{"formula": "orthorhombic SrCaTi2O6", "sg": "No. 63", "xc": "DFT-r2SCAN", "calculated band gap E_g [eV]": 2.49}